Formula	Method	Energy referenced to the starting point [eV]
Si: silicon with 1 Cu and 1 Li added, in charge state +1, structure 8d0639	PBEsol	-0.92